Relaxed structures from a DFT study of Ga on B's site at the perfect screw dislocation in BN (F-43m)

They can include metastable forms and reference structures, such as a clean host or a free molecule. Learned potentials proposed many of the starting structures, and made any amorphous part.

The defect in the dipole's cell (B287GaN288), relaxed in r2SCAN:
576
Lattice="13.5706 -12.5353 1.2763 13.1723 12.5353 -1.2763 0 0 10.2107" pbc="T T T"
N 7.885 5.995 -0.604
B 9.376 6.5 -0.478
N 9.377 8.048 -0.455
N 10.878 3.887 -0.352
N 16.782 6.03 -0.354
B 18.261 6.56 -0.428
N 15.312 3.931 -0.269
B 12.352 4.42 -0.309
B 16.78 4.471 -0.321
N 12.347 5.982 -0.334
B 13.82 6.519 -0.309
N 13.815 8.082 -0.285
B 10.857 8.571 -0.338
B 15.285 8.621 -0.278
N 10.856 10.121 -0.251
N 13.868 1.823 -0.152
B 15.319 2.366 -0.185
N 15.268 10.188 -0.201
B 12.31 10.671 -0.172
N 12.472 -0.289 0.033
N 16.853 -0.241 0.033
B 9.506 0.197 0.01
B 25.101 0.214 0.01
B 2.745 0.285 0.019
B 13.911 0.255 -0.013
B 16.914 -1.813 0.198
N 8.152 -0.382 0.246
B 7.049 0.391 0.242
N 2.713 1.852 0.163
B 4.162 2.4 0.248
N 11.047 -2.395 0.253
N 4.162 3.954 0.338
N 9.575 -4.473 0.455
B 19.947 -3.902 0.513
N 19.941 -2.34 0.466
B 8.084 -1.854 0.481
N 7.131 1.867 0.504
B 22.035 2.321 0.484
N 22.012 3.899 0.507
B 5.639 4.478 0.457
B 7.132 6.535 0.604
B 6.573 -3.891 0.768
N 6.571 -2.33 0.815
B 21.456 -1.86 0.793
N 20.491 1.863 0.784
B 8.649 2.334 0.792
N 8.641 3.895 0.764
B 19.006 4.481 0.824
N 10.122 5.971 0.845
N 19.008 6.035 0.802
N 5.087 -4.415 0.866
N 17.524 3.955 0.944
B 10.129 4.412 0.866
B 11.603 6.497 0.921
B 16.038 6.545 0.944
N 11.601 8.053 0.948
N 21.524 -0.385 1.029
B 20.416 0.388 1.04
B 17.513 2.396 1.038
N 13.1 3.906 1.001
B 14.568 4.445 0.996
N 14.564 6.008 0.968
N 16.033 8.109 0.966
B 13.07 8.594 1.002
B 3.554 -1.806 1.081
N 11.658 1.799 1.081
N 16.066 1.85 1.118
B 13.115 2.34 1.083
N 13.06 10.157 1.081
B 14.515 10.703 1.117
N 25.857 -0.297 1.242
N 3.501 -0.234 1.249
N 10.289 -0.317 1.344
N 14.664 -0.263 1.305
N 19.064 -0.21 1.307
B 11.715 0.226 1.267
B 22.882 0.185 1.268
B 0.554 0.252 1.288
B 4.925 0.325 1.329
B 16.102 0.282 1.261
B 14.705 -1.831 1.435
N 11.892 -10.74 1.48
B 13.334 -10.197 1.473
B 13.266 -3.936 1.549
N 13.251 -2.373 1.471
B 10.298 -1.875 1.526
N 4.91 1.881 1.521
N 13.307 -8.628 1.551
B 14.774 -8.089 1.557
N 14.766 -6.526 1.585
B 11.801 -6.032 1.63
B 16.239 -5.99 1.61
N 11.797 -4.472 1.603
N 16.231 -4.428 1.589
B 17.707 -3.898 1.631
N 17.687 -2.329 1.553
B 19.157 -1.797 1.585
N 22.798 1.783 1.618
B 10.327 -8.12 1.684
N 10.321 -6.558 1.706
N 8.836 -2.413 1.703
B 6.368 2.413 1.706
N 19.213 -6.507 1.757
B 8.828 -3.942 1.775
N 6.39 3.948 1.782
N 20.703 -4.445 1.873
B 21.256 4.443 1.873
N 7.885 5.995 1.949
B 7.326 -5.984 1.954
N 7.327 -4.431 1.962
B 7.886 4.441 1.952
B 22.202 -3.953 2.054
N 22.211 -2.422 2.124
B 19.736 2.41 2.128
N 19.757 3.948 2.053
B 9.376 6.5 2.075
B 18.263 6.558 2.123
N 9.378 8.047 2.097
B 4.336 -3.895 2.201
B 5.787 -1.79 2.248
N 9.427 1.78 2.228
N 10.877 3.887 2.201
B 12.352 4.42 2.244
B 16.783 4.471 2.229
N 12.347 5.982 2.219
N 16.782 6.03 2.199
B 13.82 6.52 2.244
B 10.856 8.572 2.211
N 4.319 -2.324 2.279
B 23.676 -1.889 2.298
N 18.272 1.878 2.313
B 10.893 2.318 2.281
N 15.314 3.932 2.284
N 13.815 8.082 2.268
B 15.284 8.621 2.275
N 10.856 10.125 2.294
N 13.869 1.824 2.401
B 15.322 2.367 2.368
N 15.268 10.188 2.352
B 12.312 10.672 2.377
N 1.308 -0.264 2.524
N 23.671 -0.326 2.479
N 5.698 -0.203 2.53
B 13.912 0.255 2.54
B 18.291 0.323 2.505
N 12.473 -0.29 2.586
N 16.866 -0.236 2.583
B 9.505 0.197 2.563
B 25.1 0.219 2.554
B 2.748 0.284 2.572
N 14.089 -10.712 2.704
B 15.538 -10.168 2.74
B 12.501 -1.856 2.724
B 16.921 -1.808 2.75
N 2.717 1.852 2.715
B 11.105 -10.218 2.823
N 15.521 -8.603 2.822
N 14.013 -4.45 2.837
B 15.482 -3.913 2.831
N 11.047 -2.398 2.805
N 15.463 -2.347 2.754
N 8.152 -0.382 2.799
B 7.049 0.391 2.795
B 4.164 2.4 2.8
N 11.082 -8.647 2.901
B 12.557 -8.113 2.858
B 16.988 -8.064 2.878
N 12.547 -6.549 2.884
N 16.985 -6.505 2.909
B 14.021 -6.013 2.861
B 11.051 -3.954 2.891
N 4.163 3.955 2.89
B 9.574 -6.03 3.029
B 18.465 -5.98 2.985
N 9.574 -4.481 3.006
N 18.46 -4.42 2.966
N 19.945 -2.337 3.018
B 8.084 -1.855 3.034
B 22.035 2.33 3.001
B 5.64 4.478 3.009
B 19.948 -3.9 3.065
N 7.131 1.867 3.057
N 22.015 3.897 3.057
N 8.082 -6.535 3.157
B 7.132 6.536 3.156
B 6.575 -3.894 3.319
B 21.458 -1.862 3.345
N 20.503 1.864 3.329
B 8.649 2.334 3.345
N 8.64 3.895 3.317
N 5.087 -4.416 3.419
N 6.571 -2.331 3.368
B 10.128 4.412 3.419
B 19.01 4.477 3.376
N 10.122 5.971 3.398
N 19.012 6.029 3.351
N 17.53 3.953 3.494
B 14.568 4.445 3.548
N 14.564 6.008 3.52
B 11.602 6.499 3.474
B 16.037 6.545 3.496
N 11.6 8.057 3.501
N 16.032 8.109 3.518
B 3.553 -1.806 3.634
N 21.529 -0.388 3.575
B 20.424 0.387 3.588
N 11.657 1.799 3.633
B 13.114 2.34 3.634
B 17.529 2.398 3.584
N 13.099 3.906 3.553
B 13.069 8.596 3.555
N 13.058 10.159 3.633
N 16.075 1.851 3.666
B 14.513 10.704 3.67
N 25.861 -0.295 3.787
N 3.501 -0.234 3.803
B 11.714 0.226 3.819
B 22.889 0.182 3.796
B 0.558 0.252 3.837
B 16.11 0.285 3.81
N 10.289 -0.318 3.896
N 14.669 -0.262 3.856
N 19.072 -0.207 3.859
B 4.924 0.326 3.883
N 11.875 -10.739 4.016
B 13.334 -10.196 4.016
N 13.252 -2.372 4.023
B 14.707 -1.83 3.987
N 13.308 -8.628 4.101
B 14.775 -8.089 4.109
N 14.767 -6.526 4.137
N 16.233 -4.426 4.141
B 13.266 -3.936 4.102
N 17.69 -2.326 4.105
B 10.298 -1.877 4.078
B 19.16 -1.795 4.137
N 22.815 1.778 4.106
N 4.91 1.881 4.075
B 10.332 -8.121 4.234
B 11.802 -6.032 4.182
B 16.24 -5.989 4.163
N 11.797 -4.473 4.156
B 17.709 -3.896 4.183
N 10.322 -6.561 4.258
N 19.214 -6.507 4.31
B 8.828 -3.947 4.325
N 8.836 -2.416 4.254
B 6.368 2.413 4.259
N 6.389 3.948 4.334
N 20.703 -4.445 4.426
B 21.261 4.44 4.427
B 7.33 -5.997 4.501
N 7.329 -4.44 4.509
B 7.885 4.441 4.505
N 7.885 5.995 4.501
B 22.203 -3.954 4.607
N 19.762 3.945 4.608
B 9.376 6.501 4.628
N 22.213 -2.424 4.675
B 19.743 2.41 4.686
N 16.782 6.03 4.75
B 18.262 6.557 4.673
N 9.377 8.049 4.651
B 4.336 -3.895 4.752
N 4.318 -2.324 4.832
B 23.681 -1.893 4.843
B 5.787 -1.79 4.799
N 9.426 1.78 4.781
B 10.893 2.318 4.834
N 10.877 3.888 4.753
N 15.313 3.932 4.834
B 12.352 4.421 4.796
B 16.782 4.472 4.779
N 12.346 5.983 4.772
B 13.82 6.52 4.796
N 13.814 8.083 4.821
B 10.855 8.576 4.766
B 15.284 8.622 4.827
N 10.852 10.13 4.85
N 18.277 1.879 4.865
B 15.32 2.367 4.915
N 15.267 10.188 4.904
B 12.307 10.674 4.932
N 23.684 -0.343 5.009
N 13.867 1.824 4.95
N 1.306 -0.263 5.077
N 12.472 -0.289 5.137
N 5.698 -0.202 5.083
N 16.869 -0.235 5.135
B 9.505 0.197 5.115
B 25.112 0.214 5.096
B 2.745 0.285 5.125
B 13.911 0.255 5.09
B 18.295 0.324 5.056
N 14.093 -10.712 5.248
B 15.54 -10.167 5.288
N 15.464 -2.346 5.306
B 12.501 -1.856 5.275
B 16.923 -1.807 5.302
B 7.049 0.39 5.347
N 2.714 1.852 5.269
B 11.121 -10.219 5.351
N 11.087 -8.648 5.448
N 15.523 -8.602 5.374
B 12.56 -8.112 5.409
B 16.989 -8.063 5.431
N 12.548 -6.549 5.437
B 14.021 -6.012 5.413
N 14.013 -4.45 5.389
B 11.051 -3.954 5.443
B 15.483 -3.913 5.384
N 11.047 -2.398 5.357
N 8.152 -0.382 5.35
B 4.162 2.4 5.354
N 4.162 3.954 5.444
N 16.986 -6.505 5.461
B 18.465 -5.98 5.538
N 18.461 -4.419 5.518
B 22.083 2.309 5.481
B 9.575 -6.031 5.581
N 9.575 -4.482 5.558
B 19.948 -3.901 5.618
N 19.946 -2.338 5.571
B 8.084 -1.855 5.585
N 7.131 1.867 5.61
N 22.029 3.887 5.606
B 5.639 4.478 5.562
N 8.084 -6.538 5.708
B 7.132 6.535 5.709
B 6.573 -3.892 5.867
N 6.571 -2.33 5.917
B 21.46 -1.865 5.897
N 20.516 1.853 5.892
B 8.649 2.334 5.897
N 8.64 3.895 5.869
B 19.004 4.478 5.928
N 19.009 6.031 5.902
N 5.087 -4.417 5.969
N 17.523 3.954 6.044
B 10.128 4.412 5.971
N 10.122 5.971 5.951
B 11.602 6.499 6.026
B 16.037 6.545 6.048
N 21.538 -0.393 6.117
B 20.431 0.377 6.142
B 17.506 2.398 6.128
N 13.1 3.906 6.105
B 14.568 4.445 6.1
N 14.564 6.008 6.073
N 11.599 8.057 6.053
N 16.032 8.109 6.07
B 13.069 8.596 6.108
B 3.553 -1.806 6.186
N 11.658 1.799 6.185
N 16.061 1.851 6.211
B 13.114 2.34 6.185
N 13.057 10.16 6.186
B 14.512 10.704 6.223
N 25.854 -0.295 6.342
B 22.924 0.152 6.306
N 10.289 -0.317 6.448
N 14.665 -0.263 6.407
N 3.499 -0.234 6.356
N 19.073 -0.208 6.417
B 11.715 0.226 6.371
B 0.551 0.253 6.393
B 4.923 0.325 6.435
B 16.103 0.283 6.359
N 11.907 -10.74 6.542
B 14.705 -1.831 6.538
N 22.937 1.69 6.492
B 13.346 -10.196 6.558
N 13.251 -2.372 6.575
B 10.298 -1.876 6.63
N 4.909 1.881 6.628
N 13.31 -8.628 6.653
B 14.775 -8.088 6.661
N 14.767 -6.525 6.69
B 11.803 -6.031 6.735
B 16.24 -5.99 6.715
N 11.797 -4.472 6.708
N 16.232 -4.427 6.693
B 13.266 -3.936 6.654
B 17.708 -3.898 6.736
N 17.689 -2.328 6.658
B 19.16 -1.798 6.692
B 10.337 -8.121 6.785
N 10.323 -6.559 6.81
N 8.837 -2.414 6.805
B 6.367 2.413 6.812
N 19.213 -6.507 6.862
B 8.828 -3.943 6.876
N 6.389 3.947 6.887
B 7.323 -5.98 7.046
N 20.703 -4.445 6.979
B 21.243 4.502 6.987
N 7.327 -4.431 7.057
B 7.885 4.441 7.058
N 7.885 5.995 7.054
B 22.201 -3.952 7.161
N 22.208 -2.42 7.232
N 19.747 3.949 7.165
B 9.376 6.501 7.181
B 18.261 6.558 7.227
N 9.377 8.049 7.204
B 4.336 -3.895 7.305
N 9.427 1.78 7.333
B 19.663 2.406 7.258
N 10.877 3.887 7.306
B 12.352 4.42 7.349
B 16.78 4.471 7.334
N 12.347 5.983 7.324
N 16.782 6.03 7.303
B 13.82 6.52 7.349
B 10.855 8.574 7.318
N 4.318 -2.324 7.384
B 23.673 -1.884 7.409
B 5.787 -1.79 7.352
N 18.226 1.877 7.401
B 10.894 2.318 7.386
N 15.312 3.931 7.387
N 13.815 8.083 7.373
B 15.284 8.622 7.379
N 10.853 10.127 7.405
N 13.868 1.823 7.504
B 15.318 2.367 7.468
N 15.267 10.188 7.457
B 12.307 10.674 7.486
N 1.303 -0.263 7.63
N 23.667 -0.329 7.585
N 5.698 -0.203 7.635
B 13.911 0.255 7.643
B 18.272 0.315 7.605
N 12.473 -0.289 7.69
N 16.856 -0.24 7.684
B 9.506 0.197 7.668
B 25.094 0.218 7.663
B 2.744 0.285 7.678
N 14.084 -10.713 7.805
B 15.535 -10.168 7.844
B 12.501 -1.854 7.828
N 2.712 1.852 7.822
B 11.16 -10.237 7.868
N 15.52 -8.603 7.928
N 14.013 -4.45 7.941
B 15.481 -3.915 7.936
N 11.048 -2.395 7.91
N 15.46 -2.349 7.859
B 16.916 -1.813 7.854
N 8.152 -0.382 7.903
B 7.049 0.391 7.9
B 4.161 2.4 7.906
N 11.082 -8.651 8
B 12.556 -8.113 7.964
B 16.987 -8.064 7.984
N 12.549 -6.548 7.989
N 16.985 -6.506 8.014
B 14.021 -6.013 7.966
B 11.053 -3.949 7.995
Ga 21.997 2.277 7.962
N 4.162 3.954 7.996
B 9.578 -6.017 8.131
B 18.464 -5.981 8.09
N 9.576 -4.473 8.109
N 18.459 -4.421 8.071
N 19.94 -2.338 8.125
B 8.084 -1.854 8.138
B 5.639 4.477 8.115
N 8.071 -6.501 8.246
B 19.947 -3.901 8.171
N 7.131 1.867 8.163
N 22.002 4.091 8.188
B 7.131 6.535 8.262
B 6.573 -3.891 8.422
B 21.452 -1.855 8.449
N 8.64 3.895 8.422
N 5.087 -4.416 8.522
N 6.572 -2.33 8.471
N 20.293 1.816 8.508
B 8.649 2.334 8.45
B 10.129 4.412 8.524
B 18.999 4.483 8.49
N 10.122 5.971 8.503
N 19.008 6.035 8.458
N 17.521 3.954 8.601
N 14.564 6.007 8.625
B 11.602 6.499 8.579
B 16.038 6.545 8.602
N 11.6 8.056 8.606
N 16.033 8.108 8.623
B 3.553 -1.806 8.739
N 21.507 -0.368 8.685
B 20.356 0.354 8.729
N 11.658 1.799 8.739
B 13.114 2.34 8.739
B 17.504 2.397 8.694
N 13.1 3.905 8.658
B 14.568 4.445 8.654
B 13.069 8.595 8.661
N 13.058 10.159 8.739
N 16.063 1.85 8.771
B 14.513 10.703 8.776
N 25.853 -0.295 8.899
N 3.499 -0.234 8.908
B 11.715 0.226 8.925
B 0.55 0.253 8.946
B 16.101 0.281 8.916
N 10.289 -0.317 9.001
N 14.664 -0.263 8.961
N 19.03 -0.244 8.98
B 22.888 0.178 8.961
B 4.924 0.325 8.987
N 11.869 -10.746 9.116
B 13.325 -10.198 9.126
N 13.252 -2.371 9.128
B 14.705 -1.831 9.092
N 13.303 -8.63 9.208
B 14.772 -8.09 9.215
N 14.765 -6.528 9.243
N 16.229 -4.431 9.246
B 13.267 -3.932 9.207
N 17.678 -2.339 9.211
B 10.298 -1.875 9.183
B 19.142 -1.81 9.246
N 4.909 1.881 9.18
B 11.808 -6.019 9.288
B 16.237 -5.992 9.268
N 11.802 -4.464 9.261
B 17.703 -3.903 9.289
B 10.331 -8.075 9.353
N 10.339 -6.529 9.362
N 19.213 -6.508 9.415
B 8.829 -3.942 9.431
N 8.837 -2.413 9.359
N 22.876 1.716 9.394
B 6.367 2.413 9.364
N 6.389 3.947 9.44
N 20.702 -4.445 9.531
B 21.253 4.481 9.541
B 7.322 -5.98 9.613
N 7.327 -4.431 9.616
B 7.885 4.44 9.61
B 22.2 -3.951 9.712
N 19.747 3.955 9.716
N 22.208 -2.418 9.782
B 19.687 2.405 9.806
B 4.336 -3.895 9.858
N 4.319 -2.324 9.937
B 5.787 -1.79 9.905
N 9.427 1.78 9.886
B 10.894 2.318 9.939
B 23.679 -1.896 9.965
N 18.24 1.875 9.987
N 23.678 -0.356 10.153
N 1.305 -0.263 10.183
N 5.698 -0.203 10.188
B 18.272 0.313 10.172
N 14.081 -10.713 10.36
B 15.533 -10.168 10.397
N 15.459 -2.35 10.413
B 12.501 -1.854 10.381
B 11.11 -10.228 10.509
N 15.519 -8.604 10.481
B 12.554 -8.113 10.518
B 16.987 -8.064 10.536
N 12.548 -6.548 10.543
B 14.02 -6.013 10.52
N 14.012 -4.45 10.495
B 11.053 -3.949 10.549
B 15.48 -3.915 10.49
N 11.077 -8.644 10.562
N 16.984 -6.507 10.567
B 18.464 -5.981 10.644
N 18.459 -4.422 10.624
B 9.574 -6.015 10.692
N 8.072 -6.506 10.832
